Calculated properties

- a-HfO2 surface covered with fluorine at 6.7 atoms/nm², reaction Hf(MeCp)2Me(OMe) → Hf(MeCp)2(OMe)* + Me* (Hf(MeCp)2Me(OMe) = methoxo(methyl)bis(methylcyclopentadienyl)hafnium), 10 Pa gas pressure, 1.19 nm² cell: transition-state theory on rev-vdW-DF2//r2SCAN+rVV10 (remark: this method missed its lab check on sticking probabilities; a lower path may exist; crowded by its periodic images; one patch of a glass that a learned potential made; the product can fall back, so it assumes a further step that takes 1 s; the slab has a lower form) log10(net TOF / s⁻¹) at 150 °C, without competing reactions -4.8, log10(net TOF / s⁻¹) at 250 °C, without competing reactions -6.3, log10(net TOF / s⁻¹) at 350 °C, without competing reactions -7.9, log10(net TOF / s⁻¹) at 450 °C, without competing reactions -9.0
- bare W(110), reaction MoF6 → MoF5* + F* at a full inhibitor layer of butanal (bound by butanal → C4H7O* + ½ H2; 4.0 per nm²), 1.48 nm² cell, gas at 10 Pa: transition-state theory on r2SCAN+rVV10 (remark: not checked against measurements; from a constrained structure, not a true saddle; the adsorbed precursor is ionized, so this holds only at about one per cell; the product can fall back, so it assumes a further step that takes 1 s; the top may be a constrained point on the way into the layer; with estimated vibrations) log10(net TOF / s⁻¹) at 250 °C, without competing reactions 3.3, log10(net TOF / s⁻¹) at 400 °C, without competing reactions -0.2, log10(net TOF / s⁻¹) at 550 °C, without competing reactions -2.5
- a-SiO2 with an OH site density of 4.1 sites/nm², reaction O-[C3H9Si]* + Ir(MeCp)(chd) → O-Ir(chd)* + [C3H9Si]MeCp (Ir(MeCp)(chd) = (1,3-cyclohexadiene)(methylcyclopentadienyl)iridium) at a full inhibitor layer of (dimethylamino)trimethylsilane (bound by SiMe3(NMe2) + H* → SiC3H9* + C2H7N; 2.8 per nm²), 10 Pa gas pressure, 1.45 nm² cell: transition-state theory on ωB97M-V//r2SCAN+rVV10 (remark: not checked against measurements; from a constrained structure, not a true saddle; one patch of a glass that a learned potential made; the final products' energy is unknown; the slab has a lower form; with estimated vibrations) log10(net TOF / s⁻¹) at 150 °C, without competing reactions -46.6, log10(net TOF / s⁻¹) at 250 °C, without competing reactions -38.0, log10(net TOF / s⁻¹) at 350 °C, without competing reactions -32.1
- clean Cu(111) surface, reaction Co(CO)3(NO) → Co(CO)3* + NO* at a full inhibitor layer of aniline (bound by aniline → C6H6N* + ½ H2; 5.4 per nm²), less one molecule per cell,, 10 Pa gas pressure, 1.48 nm² cell: transition-state theory on r2SCAN+rVV10 (remark: not checked against measurements; from a constrained structure, not a true saddle; the product can fall back, so it assumes a further step that takes 1 s; the top may be a constrained point on the way into the layer; with estimated vibrations) log10(net TOF / s⁻¹) at 150 °C, without competing reactions -22.1, log10(net TOF / s⁻¹) at 250 °C, without competing reactions -20.4, log10(net TOF / s⁻¹) at 350 °C, without competing reactions -19.2
- amorphous TiO2 carrying chemisorbed O-Ru(EtCp)* (from Ru(EtCp)(NC4H4) + O-H*, pyrrole eliminated), 4.1 OH per nm², reaction Ru(EtCp)* + H2 → RuH(EtCp)* + H* (with that H on an atom that held the fragment), 10 Pa gas pressure, 1.46 nm² cell: transition-state theory on r2SCAN+rVV10 (remark: not checked against measurements; one patch of a glass that a learned potential made; the path runs on past a lower product; the product can fall back, so it assumes a further step that takes 1 s; with estimated vibrations) log10(net TOF / s⁻¹) at 150 °C, without competing reactions -20.2, log10(net TOF / s⁻¹) at 250 °C, without competing reactions -18.3, log10(net TOF / s⁻¹) at 350 °C, without competing reactions -17.0, log10(net TOF / s⁻¹) at 450 °C, without competing reactions -16.0
- TiN(111), with a full layer of O in the places of the next N, and H on one O in three, carrying the product of O-H* + MoCp2H2 → O-MoH(C5H5)2* + H2, reaction MoH(C5H5)2* + H2 → MoH2(C5H5)2* + H* (with that H on an atom that held the fragment), 0.93 nm² cell, gas at 10 Pa: transition-state theory on r2SCAN+rVV10 (remark: not checked against measurements; a by-product's leaving isn't counted; a product has no bond to the surface, and might desorb; a structure isn't fully relaxed; other bonds change too; the precursor's own reaction is doubtful; the reference surface relaxed to a lower form) log10(net TOF / s⁻¹) at 150 °C, without competing reactions -8.2, log10(net TOF / s⁻¹) at 250 °C, without competing reactions -6.1, log10(net TOF / s⁻¹) at 350 °C, without competing reactions -4.7, log10(net TOF / s⁻¹) at 450 °C, without competing reactions -3.6
- bare (100)-oriented Ge surface reconstructed into a p(2×2) pattern of tilted dimers, reaction Si3H8 → SiH2(SiH3)* + SiH3*, 10 Pa gas pressure, 1.28 nm² cell: transition-state theory on HSE06-D3(BJ)//r2SCAN+rVV10 (remark: r2SCAN+rVV10 missed its lab check on sticking probabilities; a lower path may exist; with estimated vibrations) log10(net TOF / s⁻¹) at 150 °C, without competing reactions -1.6, log10(net TOF / s⁻¹) at 250 °C, without competing reactions -1.5, log10(net TOF / s⁻¹) at 350 °C, without competing reactions -1.4, log10(net TOF / s⁻¹) at 450 °C, without competing reactions -1.3
- a-Al2O3 surface covered with fluorine at 7.2 atoms/nm², reaction F* + HfCl4 → Cl* + HfFCl3 at a full inhibitor layer of aniline (bound by aniline → aniline*; 0.9 per nm²), 10 Pa gas pressure, 1.11 nm² cell: transition-state theory on optB88-vdW//r2SCAN+rVV10 (remark: not checked against measurements; in the adsorbed product the ligand only bridges to the surface; one patch of a glass that a learned potential made; the slab has a lower form; with estimated vibrations) log10(net TOF / s⁻¹) at 150 °C, without competing reactions 3.2, log10(net TOF / s⁻¹) at 250 °C, without competing reactions 4.0, log10(net TOF / s⁻¹) at 350 °C, without competing reactions 4.0
- clean Mo(110) surface, reaction [C4H9S]* + InCp → C5H5* + [C4H9S]In (InCp = (cyclopentadienyl)indium) at a full inhibitor layer of butanethiol (bound by BuSH → C4H9S* + ½ H2; 5.9 per nm²), 10 Pa gas pressure, 1.54 nm² cell: transition-state theory on optB88-vdW//r2SCAN+rVV10 (remark: not checked against measurements; a higher saddle may lie on the way; an unconfirmed saddle; the separated products may be too high; with estimated vibrations) log10(net TOF / s⁻¹) at 150 °C, without competing reactions -26.1, log10(net TOF / s⁻¹) at 250 °C, without competing reactions -21.2, log10(net TOF / s⁻¹) at 350 °C, without competing reactions -17.8
- clean Ru(0001) surface, reaction [C7H18NSi]* + Ru(EtCp)2 → EtCp* + [C7H18NSi]Ru(EtCp)* (Ru(EtCp)2 = bis(ethylcyclopentadienyl)ruthenium) at a full inhibitor layer of (diethylamino)trimethylsilane (bound by SiMe3(NEt2) → SiC7H18N* + ½ H2; 1.9 per nm²), 10 Pa gas pressure, 1.57 nm² cell: transition-state theory on optB88-vdW//r2SCAN+rVV10 (remark: not checked against measurements; from a constrained structure, not a true saddle; the final products' energy is unknown; with estimated vibrations) log10(net TOF / s⁻¹) at 150 °C, without competing reactions -50.2, log10(net TOF / s⁻¹) at 250 °C, without competing reactions -40.9, log10(net TOF / s⁻¹) at 350 °C, without competing reactions -34.5
- model native oxide of Mo: a-MoO3, 4.1 OH nm⁻², reaction Ru(tmm)(CO)3 → Ru(tmm)(CO)2* + CO (Ru(tmm)(CO)3 = tricarbonyl(trimethylenemethane)ruthenium) at a full inhibitor layer of bis(dimethylamino)dimethylsilane (bound by SiMe2(NMe2)2 + H* → SiC4H12N* + C2H7N; 2.0 per nm²), less one molecule per cell,, 10 Pa gas pressure, 1.46 nm² cell: transition-state theory on r2SCAN+rVV10 (remark: not checked against measurements; an unconfirmed saddle; one patch of a glass that a learned potential made; with estimated vibrations) log10(net TOF / s⁻¹) at 150 °C, without competing reactions -12.2, log10(net TOF / s⁻¹) at 250 °C, without competing reactions -9.8, log10(net TOF / s⁻¹) at 350 °C, without competing reactions -8.2
- disordered RuO2 layer on Ru(0001), with 3.8 OH per nm² (a model of ruthenium's native oxide), reaction C6H6N* + H2O → aniline + OH* at a full inhibitor layer of aniline (bound by aniline + OH* → C6H6N* + H2O; 3.8 per nm²), 1.57 nm² cell, gas at 10 Pa: transition-state theory on r2SCAN+rVV10 (remark: this method missed its lab check on layers' densities and losses; a higher saddle may lie on the way; an upper limit; its electronic state is in doubt; one patch of a glass that a learned potential made) log10(net TOF / s⁻¹) at 150 °C, without competing reactions -4.4, log10(net TOF / s⁻¹) at 250 °C, without competing reactions -1.0, log10(net TOF / s⁻¹) at 350 °C, without competing reactions 0.1, log10(net TOF / s⁻¹) at 450 °C, without competing reactions 0.5